DFT results

[Au(C3H4N2)2(H2O)2]3+ in water, square planar, singlet, ligand bound by 2 ring N, protonated at ring N ×2; ligand, in any protonation state: pyrazole
functional: B3LYP-D4/C-PCM with no outer waters
largest harmonic wavenumber: 3709 cm-1

Si0.5Ge0.5(100) decorated with OH on each dimer's Si atom and H on its Ge atom, zigzag along the row, band of the O-H stretch of OH bonded to Si (3 modes per cell) at the reacting site before the step O-H* + HfCl4 → O-HfCl3* + HCl, A_cell = 1.2 nm²
functional: r²SCAN+rVV10
remark: one random arrangement of the alloy
ω_harm (lowest mode of the band): 3797 cm-1
harmonic vibrational frequency of the band's highest mode: 3804 cm-1

amorphous indium gallium zinc oxide with an atomic ratio of In:Ga:Zn = 1:3:6, In atom (bonded to 5 O and 1 H; to 6 O without the defect; 1.94 Å from the defect) at an O vacancy holding one H (charge -1; as H on metal; the missing O was bonded to 3 In and 1 Zn; nearest metals In at 2.1 Å, Zn at 2.3 Å, In at 2.4 Å, In at 2.4 Å and In at 3.1 Å)
functional: r²SCAN
remark: such values missed their lab check, which had only other elements; a learned potential made the glass; it may ionize in a larger cell; metals trap two of the electrons, and in HSE06 such forms are almost never as stable as charge +1
quadrupole coupling constant C_Q of ¹¹⁵In: 242 MHz
EFG asymmetry parameter η: 0.42

a-In-Ga-O (cation ratio In:Ga = 1:2), O atom (neighbours Ga at 1.85 Å (which has 4 O), In at 2.10 Å (5 O), In at 2.16 Å (5 O)), quenched sample no. 5, free of defects, convolved with a 1 eV broadening function, energies calibrated on the observed peak of ZnO
functional: r²SCAN with a full core hole
remark: not checked against measurements; a learned potential made the glass
maximum cross-section σ_max of the 1st of 4 O K-edge absorption peaks: 1.26 Mb
O K-edge XAS peak cross-section (peak 2 of 4): 0.89 Mb
O K-edge absorption cross section at the 3rd of 4 peaks: 0.62 Mb
photoabsorption cross-section σ at O K-edge peak 4 of 4: 0.39 Mb

amorphous InGaZnO4 with 6.9 OH groups/nm², surface Ga atom (bonded to 3 O, and to N of the adsorbate; 1.1 Å below the adsorbate-free surface's top heavy atom) beside the adsorbed product of the step O-H* + O-Hf(NMe2)3* → (O)2Hf(NMe2)2* + HNMe2 (earlier: Hf(NMe2)4 binds at O-H and loses NMe2 as HNMe2), coverage = 0.86/nm2
functional: HSE06 ΔSCF on r²SCAN+rVV10 geometries
remark: its lab check passed, but had no case like this; one small patch, and a learned potential made the glass; the surface is metastable, as it has a lower form; the product may have lower forms
Ga 2p3/2 binding energy shift relative to the substrate peak: 0.38 eV

Ir (Fm-3m), cleavage through a sheet of Mn on Ir sites in the (111) plane, 3.91 Mn per nm² or 1 per 4 primitive cells of the plane, neutral cell, cut between atomic planes 2.22 Å apart
functional: r²SCAN
remark: not checked against measurements
energy per unit cross-sectional area to cleave into two relaxed surfaces: 4.96 J/m²

short-circuited Pt(111)/Hf0.5Zr0.5O2(111)/Pt(111) capacitor with the film in the ferroelectric Pca2_1 phase, 6 cation planes thick, ordered alloy, fcc Pt strained to fit the film, abrupt single-domain model, polarization counted from cubic fluorite, with Ta in place of all the outermost cations and 1/2 O added for each outermost cation at its top interface, polarized away from the top interface
functional: PBEsol on r²SCAN+rVV10 geometries
remark: the same calculation in HSE06 missed its lab check; an electrode reconstructed
n-type Schottky barrier with polarisation pointing away from the interface: 1.58 eV
electron barrier height for polarization directed toward the interface: 2.06 eV
Φp (P pointing away from the interface): 2.41 eV
hole injection barrier at the electrode to which the polarization points: 1.93 eV

bare hexagonal La2O3(0001), ordered monolayer of the alcohol C8H18O (R-OH → RO* + H*, R = octyl, H* on a surface anion), 4.99 molecules per nm², 2 per cell
functional: rev-vdW-DF2
remark: includes a rearrangement of the surface
number of gauche torsions along the tails, Ng: 0 per cell
average number of bonds formed with the substrate: 3 per molecule
average distance from the adsorbate's O to the surface La atoms it is bonded to: 2.63 Å

Ti2AlN (P63/mmc), interstitial C, most stable site, C takes a site of N and pushes that atom out, C next to 6 Ti, host N displaced off the lattice sites
functional: r²SCAN
C vibrational energy ħω (lowest of three modes, frozen host lattice): 68 meV
C vibrational energy ħω (middle of three modes, frozen host lattice): 81 meV
vibrational quantum hν of C in a rigid host (stiffest of three modes): 84 meV

sinoite (Si2N2O), nitrogen–vacancy defect pair (N_O–Vac_O), most stable geometry for each charge state
functional: HSE
remark: not checked against measurements
lowest principal value of the elastic dipole tensor for q = +1, EF = E_VBM (positive = expansive): 5.2 eV
elastic dipole tensor, middle principal component, q = +1, EF at VBM, positive if the defect expands the lattice: 8.0 eV
elastic dipole tensor, max. principal value (q = +1, EF at VBM, > 0 for expansion): 9.1 eV

amorphous Si4O5N2, reaction Si-N + HBr → Si-Br + H-N of one molecule with one Si-N bond, at one 1.73 Å bond picked as typical, with the attacked Si bonded to 2 O and 2 N, and the leaving N to 3 Si at angles of 107° and 129° to the bond
functional: r²SCAN on r²SCAN+rVV10 geometries
remark: the same calculation in r2SCAN+rVV10 missed its lab check on reaction energies; a learned potential made the glass; the attacked bond doesn't fully break
net reaction energy E_rxn (reference: molecule in vacuum and empty glass matrix, negative values favorable): 1.75 eV

ordered Hf0.5Zr0.5O2 (P-1), lithium substitutional on hafnium, ordered alloy
functional: HSE
Li–O nearest-neighbour bond length for charge -3: 1.94 Å
off-center distance of the Li dopant, charge state -3: 0.23 Å

Ge/Al(110) (single adatom)
functional: transition-state theory on r²SCAN+rVV10
remark: this method missed its lab check on barriers; the search for paths was incomplete; a saddle lies slightly off the traced path
site-to-site jump frequency per path along the easiest direction at 25 °C: 0.59 s⁻¹
site-to-site jump frequency per path along the easiest direction at 100 °C: 200 s⁻¹
site-to-site jump frequency per path along the easiest direction at 250 °C: 150000 s⁻¹
site-to-site jump frequency per path along the easiest direction at 400 °C: 6.2e+06 s⁻¹

Ge-N cleavage by F⁻(aq) in GeF3-NHGe(OH)3 (oxidized Ge nitride surface, cluster model), plus 3 explicit H2O, etchant conc. 1 M, proceeding associatively
functional: ωB97M-V/SMD//B3LYP-D4
remark: this method missed its lab check
Gibbs free energy of the first transition state (Ge-F bond formation) relative to the separated reactants at 25 °C: 18.1 kJ mol⁻¹
ΔG(INT1, adduct) at 25 °C relative to separated reactants: -51.4 kJ mol⁻¹
Gibbs free energy of TS2 (Ge–O bond formation) relative to the separated reactants at 25 °C: -37.5 kJ mol⁻¹
G(INT2, adduct) − G(separated reactants) at 25 °C: -49.2 kJ mol⁻¹
Gibbs energy ΔG of transition state 3 (involving 3 hydrogen transfers) at 25 °C referenced to the reactants at infinite separation: -25.3 kJ mol⁻¹
free energy of adduct intermediate IM3 with respect to the isolated reactants at 25 °C: -97.1 kJ mol⁻¹

amorphous SiO2 with 4.1 OH/nm², band of the symmetric Si-Cl stretch of Cl bonded to Si (mixed with the skeletal bend at Si bonded to two Cl, O and Si; Si-Si stretch of Si bonded to three Cl and Si; the lower in wavenumber of 2 such; one mode per cell) at the reacting site after the step O-H* + Si2Cl6 → O-Si(SiCl3)Cl2* + HCl (SiCl3 = trichlorosilyl), A_cell = 1.5 nm²
functional: GGA-PBEsol
remark: not checked against measurements; one small patch, and a learned potential made the glass; the product may have lower forms; less sure, as it couples to atoms that were held
out-of-plane IR intensity per cell: 1.2 km/mol

clean CoSi2(111) (Si-Co-Si trilayer at the surface) after uptake of 8.2 Cl/nm², reaction HCl(g) → Cl(surface) + 1/2 H2(g), A = 1.10 nm² per surface cell
functional: r²SCAN+rVV10
remark: not checked against measurements
integral reaction energy at this coverage, averaged from zero coverage: -1.41 eV

diffusion of the pair of substitutional S and a vacancy on Si sites along the (113) twin boundary in C54 TiSi2, with a the shortest axis and c the longest
functional: RPBE
remark: not checked against measurements
E_seg relative to the same defect in bulk TiSi2 (negative = bound): -1.67 eV

h-BN, nitrogen–silicon defect pair (N_B–Si_B), at the measured lattice, charge +1, atom: B with 3 N at 1.42 to 1.54 Å, 2.7 Å from the defect
functional: PBEsol ΔSCF on r²SCAN geometries
remark: such values missed their lab check, which had only other elements
change in boron 1s binding energy from its perfect-crystal value: 1.42 eV

beta-Ga2O3 (C2/m), C on O's site next to interstitial H, on the O site with 3 Ga neighbours at a mean 1.91 Å, net spin 1 μB at charge 0 and 0 μB at charge -1
functional: DD-r²SCAN
remark: one charge is never the lowest (negative U)
ΔQ (0/-1): 2.34 amu^½ Å
largest atomic displacement between the 0 and -1 charge states: 0.15 Å

wurtzite GaN, boron–vacancy defect pair (B_Ga–Vac_Ga), charge state 0, C1 symmetry
functional: RPBE at r²SCAN's lattice
remark: the ground state's spin is unsure
average B–N bond length over 3 bonds to the defect B: 1.625 Å

w-AlN, silicon–vacancy defect pair (Si_Al–Vac_Al), M_tot = 2 μ_B at q = +2, M_tot = 3 μ_B at q = +1, metastable state at q = +2
functional: HSE
remark: may be a broken-symmetry spin state; the spin is unsure; the pair isn't bound at some charges
ΔQ (+2/+1): 1.22 amu^½ Å
largest atomic displacement between the +2 and +1 charge states: 0.14 Å

α-Al2O3 (R-3c), Co on Al's site, net spin 2 μB at charge 0 and 3 μB at charge -1, in a metastable form at charge 0
functional: r²SCAN
remark: a lower electronic state was found; this method missed its lab check
acceptor ionization energy (0/-): 2.30 eV
E_CBM - E(0/-): 4.85 eV

reactant-complex minimum on the gas-phase potential energy surface for the oxidative addition CoCl2 + SiH2Cl2 → CoH(SiHCl2)Cl2, on the quartet potential energy surface
functional: ωB97X-D3(BJ)
relative entropy at 298 K and 1 bar (vs. separated reactants): -132.7 J/(mol K)
internuclear distance R(Co–Cl) of the additional bond between the two reactant fragments: 2.45 Å
Mayer bond order for the additional inter-reactant Co-Cl bond: 0.38
q_Hirshfeld (first reactant fragment): -0.16 e
net unpaired spin population on the atoms from the first reactant: 2.94

bilayer of GaSe-type GaInS2 (S-Ga-In-S from the bottom) on GaSe with its upper layer shifted 5/12 of the cell's long diagonal from AbbA AccA stacking, sites lettered from the bottom, anions in capitals, strained to a common lattice, AbbA BaaB is at 1/3
functional: r²SCAN+rVV10
remark: not checked against measurements
E − E(AbbA BaaB): 8.17 meV per unit cell
van der Waals gap (distance between facing atomic planes): 3.299 Å
change in electrostatic potential from the bottom vacuum to the top vacuum: -398.0 mV

Si3N4/Al0.25Ga0.75N system (polar Al0.25Ga0.75N orientations), Si atom (bonded to 4 N at 1.66 to 1.87 Å; 1.8 Å from the defect's centre; 2.9 Å into the amorphous Si3N4 from the interface at the N face (000-1) of Al0.25Ga0.75N) at an N vacancy (charge +1; 2.3 Å into the amorphous Si3N4 from the interface at the N face (000-1) of Al0.25Ga0.75N) in a stack
functional: r²SCAN ΔSCF on HSE06 geometries
remark: atoms' shifts narrowly missed their lab check; one small model of the interface; includes a wider rearrangement of the stack; a bond of the stack has broken; a lower structure may be missing; the frozen core made Si's shifts 12% too large in test molecules
Si 2p CLS vs. mean BE inside defect-free a-Si3N4: 0.23 eV

Si-I, zinc–sodium defect pair (Zn_Si–Na_i), spin-1/2 center with charge 0, near-Cs symmetry
functional: r²SCAN on HSE06 geometries
remark: probably depends on the cell's size
sum of Na atomic spin populations: 0.01 electrons
sum of Si atomic spin populations: 0.91 electrons
sum of Zn atomic spin populations: 0.08 electrons

oxidation of the Si-Si bond in the silicon cluster model Si(SiH3)F2-SiH3 by H2O2 in aqueous solution, etchant 1 mol/L, concerted oxidation, no added explicit water molecules
functional: B3LYP-D4/C-PCM
remark: this method missed its lab check; a closed shell was kept, though an open one is lower
Gibbs free energy increase at 25 °C between the two points that define the ωB97M-V barrier: 111.9 kJ mol⁻¹

hydroxylated monoclinic HfO2(001) (bridging OH density 7.6 nm⁻²), band of the Hf-O stretch of O bonded to Hf and Mo (mixed with the antisymmetric Hf-O stretch of OH bonded to two Hf; one mode per cell) at the reacting site after the step O-H* + MoO2Cl2 → O-MoO2Cl* + HCl, A_cell = 1.1 nm²
functional: r²SCAN+rVV10
remark: such values missed their lab check in r2SCAN+rVV10; the product may have lower forms; less sure, as it couples to atoms that were held
harmonic frequency: 420 cm-1
ν̃_harm with H replaced by ²H: 412 cm-1

amorphous indium gallium zinc oxide with an atomic ratio of In:Ga:Zn = 1:1:4, O atom (bonded to 1 In and 3 Zn at 1.95 to 2.21 Å), quenched, defect-free, sample ID 6
functional: HSE06 on r²SCAN geometries
remark: such values missed their lab check; a learned potential made the glass
nuclear quadrupole coupling constant C_Q of ¹⁷O: -1.94 MHz

SiCl2* → SiCl* + Cl* on Si-terminated Mo3Si(110) with 14.8 Si/nm² preadsorbed, lateral cell area: 1.35 nm²
functional: rev-vdW-DF2
remark: this method missed its lab check on clean surfaces' barriers; the layer has a lower arrangement that the search missed
saddle-point energy with respect to the gaseous reactant: -1.42 eV
change in apparent activation energy relative to the clean surface, both measured from the gas phase: 0.54 eV

hydroxylated monoclinic ZrO2(-111), with 4.5 bridging OH per nm², surface Zr atom (bonded to 6 O, and to Cl of the adsorbate; 1.5 Å below the adsorbate-free surface's top heavy atom; one of 2 alike) beside intact adsorbed TiCl4, coverage 0.75 per nm²
functional: r²SCAN on r²SCAN+rVV10 geometries
remark: a bond of the surface opens
Bader effective charge of zirconium in the ground state: 2.63 e
Bader charge of Zr with the core hole (hole charge included): 2.67 e
difference between the highest and lowest initial-state Zr 3d5/2 shifts of like atoms: 0.05 eV

the reaction CoCp2* + H* → Co(Cp)* + CpH* on Co(0001)
functional: harmonic transition-state theory on RPBE//rev-vdW-DF2
remark: the path may rise further; a lower path, on which other bonds change too, may exist; an H atom lies under the surface at this top, so a lower path may exist; only an estimate, as no saddle converged
log10 of the forward rate constant in site⁻¹ s⁻¹ at 200 °C and unit coverages: -9.4
log10 of the forward rate constant in site⁻¹ s⁻¹ at 300 °C and unit coverages: -5.7
log10 of the forward rate constant in site⁻¹ s⁻¹ at 400 °C and unit coverages: -3.1
log10 of the backward rate constant in site⁻¹ s⁻¹ at 300 °C and unit coverages: -7.1